Computed values

| formula | space group | case | experiment | method | remark | result |
|---|---|---|---|---|---|---|
| Hg2GeTe4 | #82 | - | - | r²SCAN+rVV10 | - | atomic volume 32.6 A^3/atom |
| K3HI2 | #62 | - | - | r²SCAN+rVV10 | - | self-trapping energy E_ST of a hole 0.61 eV; single-particle level of the hole polaron measured from the VBM 1.40 eV |
| LaY3O6 | R3 | - | - | HSE | - | calculated min. direct gap 5.99 eV |
| kesterite Ag2CdSnS4 | - | - | - | HSE | - | calculated min. direct gap 1.47 eV |
| scandium tungsten nitride Sc3W8N16 | #166 | - | - | r²SCAN | - | bulk modulus B 315 GPa |
| Ca4SiS2 | #63 | - | - | r²SCAN | - | density ρ 2.27 g/cm³; formation energy with respect to competing phases 119 meV per atom; energy of cohesion 4.22 eV atom⁻¹ |
| molybdenum silicide MoSi2 | #62 | (102) facet | - | r²SCAN | - | γ_surf 2.13 J/m^2 |
| Rb2Ge2O3 | #199 | - | - | r²SCAN | - | density ρ 4.25 g/cm³; formation energy with respect to competing phases 54 meV per atom; energy of cohesion 4.11 eV atom⁻¹ |
| potassium tin oxide K2SnO3 | #62 | - | - | r²SCAN | - | calculated energy band gap 2.92 eV |
| NaGeSiN3 | #9 | - | - | r²SCAN+rVV10 | - | net magnetic moment μ 0.00 Bohr magnetons per atom |
| copper manganese titanium oxide CuMnTiO4 | #74 | - | - | r²SCAN+U | - | atomic volume 10.9 A^3/atom |
| KGd(CO3)2 | #15 | - | - | PBEsol, at the ground state's structure | - | estimated energy separation from the Ce³⁺ 5d state to the conduction band minimum 0.70 eV |
| Co3Ni2Ir | Amm2 | - | - | r²SCAN | - | atomic volume 11.4 A^3/atom |
| Ti4VN5 | Immm | - | - | r²SCAN | - | atomic volume 9.4 A^3/atom |
| zinc sulfide ZnS | #63 | - | ZnS (phase not stated): band gap 3.6 eV (300 K) | HSE | - | calculated energy band gap 3.33 eV |
| intermetallic ErOs | #221 | - | - | r²SCAN | - | atomic volume 18.9 A^3/atom |
| intermetallic Sm23Mg4Pt7 | #186 | hydrogen interstitial (H_i) | - | r²SCAN | 4f moments left out | interstitial hydrogen binding energy 0.93 eV; ΔV on adding one H atom 3.4 Å³; change in total magnetic moment of the cell on adding one H atom -1.3 Bohr magnetons |
| HoAgO2 | R-3m | - | - | HSE | 4f levels left out | calculated energy band gap 3.71 eV |
| zirconium niobium phosphide Zr3NbP8 | #6 | (210) facet | - | r²SCAN | - | γ_surf 0.97 J/m^2 |
| ZrOSe | #129 | - | - | r²SCAN+rVV10 | - | density ρ 6.92 g/cm³; energy of cohesion 6.51 eV atom⁻¹ |
| Cu12AsSe3S2 | P-1 | - | - | GGA-PBEsol | - | ΔE_f -0.07 eV atom⁻¹ |
| Ag2MgGeTe4 | #121 | - | - | HSE | - | calculated energy band gap 0.81 eV |
| Na8Au2Te5Cl30 | #2 | - | - | r²SCAN+rVV10 | - | ΔE_f -1.21 eV atom⁻¹ |
| Mg27Te16Se7S4 | #216 | - | - | r²SCAN+rVV10 | - | bulk modulus B 43 GPa |
| rubidium samarium sulfide RbSmS2 | #166 | - | - | r²SCAN | 4f levels left out | calculated energy band gap 2.63 eV |
| Sc6Ni16Ge7 | Fm-3m | (111) surface | - | r²SCAN | - | γ_surf 1.81 J/m^2 |
| zinc indium oxide Zn8In2O11 | #71 | - | - | r²SCAN | - | calculated energy band gap 1.08 eV |
| ZrGeO4 | #88 | - | - | GGA-PBEsol | - | modulus of rigidity (G) 91 GPa; elastic modulus 240 GPa |
| intermetallic HgPb3 | #221 | - | - | r²SCAN | - | net magnetic moment μ 0.00 Bohr magnetons per atom |
| strontium calcium cadmium sulfide SrCa2Cd2S5 | #160 | (11-20) facet | - | r²SCAN+rVV10 | - | γ_surf 0.97 J/m^2 |
| intermetallic ZrPt6Sn | #225 | - | - | r²SCAN | - | density ρ 17.58 g/cm³; formation energy with respect to competing phases 47 meV per atom; energy of cohesion 6.10 eV atom⁻¹; density of states at the Fermi level 0.20 per eV per atom |
| Ag3InF6 | P42/mcm | - | - | a fit to the RPA's screening (on r²SCAN's bands) | - | inverse range of the dielectric screening 1.42 Å⁻¹ |